1. post-perovskite CaPtO3, element: O, site: O1: the Bethe-Salpeter equation for an X-ray absorption spectrum (on r²SCAN's bands) (remark: at one of O's 2 sites) cross-section at the first peak of the O K edge by the Bethe-Salpeter equation 2.62 Mb
2. BaZn2O3 (space group Immm): the Bethe-Salpeter equation for an X-ray absorption spectrum (on r²SCAN's bands) (remark: at one of O's 2 sites) cross-section at the first peak of the O K edge by the Bethe-Salpeter equation 1.87 Mb
3. beta-V2O5 (space group P2_1/m, monoclinic): the Bethe-Salpeter equation for an X-ray absorption spectrum (on r²SCAN's bands) cross-section at the first peak of the O K edge by the Bethe-Salpeter equation 2.47 Mb
4. SnGeO4 (space group Cmmm, orthorhombic): the Bethe-Salpeter equation for an X-ray absorption spectrum (on r²SCAN's bands) (remark: at one of O's 2 sites) cross-section at the first peak of the O K edge by the Bethe-Salpeter equation 1.93 Mb
5. SnW2O8 (space group C2/c, monoclinic): the Bethe-Salpeter equation for an X-ray absorption spectrum (on r²SCAN's bands) (remark: at one of O's 4 sites) cross-section at the first peak of the O K edge by the Bethe-Salpeter equation 1.65 Mb
6. LiMgInO3 (space group Imm2, orthorhombic): the Bethe-Salpeter equation for an X-ray absorption spectrum (on r²SCAN's bands) (remark: at one of O's 3 sites) cross-section at the first peak of the O K edge by the Bethe-Salpeter equation 1.28 Mb
7. Sc3BO6 (space group Pnma), element: O: the Bethe-Salpeter equation for an X-ray absorption spectrum (on r²SCAN's bands) (remark: at one of O's 4 sites) cross-section at the first peak of the O K edge by the Bethe-Salpeter equation 1.30 Mb
8. Sr3ScRhO6 (space group R-3c): the Bethe-Salpeter equation for an X-ray absorption spectrum (on r²SCAN's bands) cross-section at the first peak of the O K edge by the Bethe-Salpeter equation 1.75 Mb
9. ZnCrO4 (space group Cmcm, orthorhombic): the Bethe-Salpeter equation for an X-ray absorption spectrum (on r²SCAN's bands) (remark: at one of O's 2 sites) cross-section at the first peak of the O K edge by the Bethe-Salpeter equation 3.08 Mb
10. Ba3Si2B6O16 (space group P-1, triclinic): the Bethe-Salpeter equation for an X-ray absorption spectrum (on r²SCAN's bands) cross-section at the first peak of the O K edge by the Bethe-Salpeter equation 1.55 Mb
11. Bi2Si3O9 (space group P63/m): the Bethe-Salpeter equation for an X-ray absorption spectrum (on r²SCAN's bands) (remark: at one of O's 2 sites) cross-section at the first peak of the O K edge by the Bethe-Salpeter equation 1.43 Mb
12. Mg3Nb2O8 (space group C2/m): the Bethe-Salpeter equation for an X-ray absorption spectrum (on r²SCAN's bands) (remark: at one of O's 3 sites) cross-section at the first peak of the O K edge by the Bethe-Salpeter equation 1.47 Mb
13. B2S2O9 (space group C2, monoclinic): the Bethe-Salpeter equation for an X-ray absorption spectrum (on r²SCAN's bands) cross-section at the first peak of the O K edge by the Bethe-Salpeter equation 2.69 Mb
14. B-Ho2O3: the Bethe-Salpeter equation for an X-ray absorption spectrum (on r²SCAN's bands) (remark: at one of O's 5 sites) cross-section at the first peak of the O K edge by the Bethe-Salpeter equation 1.82 Mb
15. Rb2Al2Sb2O7 (space group P-3m1, trigonal): the Bethe-Salpeter equation for an X-ray absorption spectrum (on r²SCAN's bands) (remark: at one of O's 2 sites) cross-section at the first peak of the O K edge by the Bethe-Salpeter equation 1.82 Mb
16. delafossite LaCuO2 (space group R-3m): the Bethe-Salpeter equation for an X-ray absorption spectrum (on r²SCAN's bands) cross-section at the first peak of the O K edge by the Bethe-Salpeter equation 2.21 Mb
17. Ruddlesden-Popper Sr2TiO4 (space group I4/mmm): the Bethe-Salpeter equation for an X-ray absorption spectrum (on r²SCAN's bands) cross-section at the first peak of the O K edge by the Bethe-Salpeter equation 1.70 Mb
18. Sr2Zn(OH)6 (space group P2_1/c, monoclinic), element: O, site: O3: the Bethe-Salpeter equation for an X-ray absorption spectrum (on r²SCAN's bands) (remark: at one of O's 3 sites) cross-section at the first peak of the O K edge by the Bethe-Salpeter equation 2.37 Mb
19. BaCaZr2O6 (space group I4mm, tetragonal): the Bethe-Salpeter equation for an X-ray absorption spectrum (on r²SCAN's bands) (remark: at one of O's 2 sites) cross-section at the first peak of the O K edge by the Bethe-Salpeter equation 2.26 Mb
20. GaAl7O12 (space group R-3): the Bethe-Salpeter equation for an X-ray absorption spectrum (on r²SCAN's bands) (remark: at one of O's 4 sites) cross-section at the first peak of the O K edge by the Bethe-Salpeter equation 2.74 Mb
21. DyVO4 (space group I4_1/amd, tetragonal): the Bethe-Salpeter equation for an X-ray absorption spectrum (on r²SCAN's bands) cross-section at the first peak of the O K edge by the Bethe-Salpeter equation 2.03 Mb
22. Cd3(AsO4)2 (space group P2_1/c, monoclinic): the Bethe-Salpeter equation for an X-ray absorption spectrum (on r²SCAN's bands) (remark: at one of O's 8 sites) cross-section at the first peak of the O K edge by the Bethe-Salpeter equation 1.96 Mb
23. Rb3TlO3 (space group P2_1/c, monoclinic): the Bethe-Salpeter equation for an X-ray absorption spectrum (on r²SCAN's bands) (remark: at one of O's 3 sites) cross-section at the first peak of the O K edge by the Bethe-Salpeter equation 1.97 Mb
24. GaSiO3 (space group C2/c, monoclinic): the Bethe-Salpeter equation for an X-ray absorption spectrum (on r²SCAN's bands) (remark: at one of O's 3 sites) cross-section at the first peak of the O K edge by the Bethe-Salpeter equation 2.04 Mb
25. PrCdPO (space group R-3m, rhombohedral): the Bethe-Salpeter equation for an X-ray absorption spectrum (on r²SCAN's bands) cross-section at the first peak of the O K edge by the Bethe-Salpeter equation 1.80 Mb
26. Ca5(BO3)3F (space group Cm, monoclinic): the Bethe-Salpeter equation for an X-ray absorption spectrum (on r²SCAN's bands) (remark: at one of O's 5 sites) cross-section at the first peak of the O K edge by the Bethe-Salpeter equation 1.90 Mb
27. Zr3SiO8 (space group I-42m, tetragonal): the Bethe-Salpeter equation for an X-ray absorption spectrum (on r²SCAN's bands) (remark: at one of O's 2 sites) cross-section at the first peak of the O K edge by the Bethe-Salpeter equation 1.37 Mb
28. LiNbO3-type ZnTiO3: the Bethe-Salpeter equation for an X-ray absorption spectrum (on r²SCAN's bands) cross-section at the first peak of the O K edge by the Bethe-Salpeter equation 1.37 Mb
29. CaY2Ge4O12 (space group P4/nbm, tetragonal), element: O: the Bethe-Salpeter equation for an X-ray absorption spectrum (on r²SCAN's bands) (remark: at one of O's 2 sites) cross-section at the first peak of the O K edge by the Bethe-Salpeter equation 1.38 Mb
30. NaSrDyWO6 (space group F-43m, cubic): the Bethe-Salpeter equation for an X-ray absorption spectrum (on r²SCAN's bands) cross-section at the first peak of the O K edge by the Bethe-Salpeter equation 1.35 Mb
31. Sr3Ge2O7 (space group P2_1/c, monoclinic), element: O: the Bethe-Salpeter equation for an X-ray absorption spectrum (on r²SCAN's bands) (remark: at one of O's 7 sites) cross-section at the first peak of the O K edge by the Bethe-Salpeter equation 1.61 Mb
32. CeAgPO (space group R-3m, rhombohedral): the Bethe-Salpeter equation for an X-ray absorption spectrum (on r²SCAN's bands) cross-section at the first peak of the O K edge by the Bethe-Salpeter equation 1.90 Mb